Computed values

CuGdO$_{2}$ (R$\bar{3}$m, #166)
functional: HSE06
net magnetic moment μ: 0.00 Bohr magnetons per atom

Si$_{17}$C$_{18}$ (R3, #146)
functional: r2SCAN
net magnetic moment μ: 0.00 Bohr magnetons per atom